Formula, Symmetry, Case, Functional, Result
MnLaAs, -, "thin film exposing the (100) face, about 8 Å thick (on the ordered crystal's own axes)", DFT (PBE), magnetic moment 0.6 μB/atom
YSi2, "P6/mmm, #191", -, DFT (r2SCAN), density of states within about 0.4 eV of the Fermi level 0.499 states/eV per atom